Task: estimate the HSE06 result for Ag2HgSiSe4 (space group I-42m).
Answer: calculated band gap 0.90 eV

Task: estimate the r2SCAN result for Zn2AsBr (space group P-4m2).
Answer: formation energy -0.56 eV per atom

Q: What does TPSSh give for SnSi2 (space group C2/m)?
A: The calculated smallest direct gap is 1.152 eV.

Task: estimate the PBEsol+DMFT result for Ti2GeSi2 (space group Immm) (on the lattice of Ti2PtSi2).
Answer: largest lasting moment of a d shell in the paramagnet 0.137 μB, largest instantaneous moment of a d shell 1.654 μB and mass enhancement of the quasiparticles 1.161

Q: What does PBEsol give for Ga2AlAsTe3 (space group Cm)?
A: The shear modulus (Hill average) is 24.48 GPa, the Young's modulus (Hill average) is 61.17 GPa, the Poisson's ratio (Hill average) is 0.249, the longitudinal speed of sound in a polycrystal is 3.726 km/s and the transverse speed of sound in a polycrystal is 2.154 km/s.

Task: estimate the PBEsol result for Zn4TeSe3 (space group Cm).
Answer: mean electron effective mass 0.15 electron masses

Q: What does r2SCAN give for Lu2ZrInO (space group P4/mmm)?
A: The density of states within about 0.2 eV of the Fermi level is 0.619 states/eV per atom, the Drude plasma energy (mean over directions) is 3.816 eV, the Drude plasma energy (in the basal plane) is 3.800 eV, the Drude plasma energy (along c) is 3.848 eV, the resistivity times mean free path, ρλ (mean over directions) is 15.36 10⁻¹⁶ Ω m² and the resistivity times mean free path, ρλ (in the basal plane) is 14.64 10⁻¹⁶ Ω m².

Q: What does PBEsol give for K2In2SiGe3O12 (space group P1)?
A: The bulk modulus is 93 GPa.

Task: estimate the PET-OMat-S (machine-learned potential) result for Ti3PtZn2 (space group P-3m1).
Answer: bulk modulus 125 GPa

Q: What does LC-ωPBE give for Lu4S4TeSe (space group C2/m)?
A: The calculated band gap is 7.16 eV.

Q: What does PBEsol give for GaAl2N3 (space group Imm2) (-0.75% uniaxial strain along [001]) (remark: without LO-TO splitting)?
A: The highest zone-center phonon frequency is 721 cm⁻¹.

Task: estimate the r2SCAN result for In2CrN3 (space group C2/m) (remark: doubtful).
Answer: hole mass (harmonic mean over directions) 0.598 m_e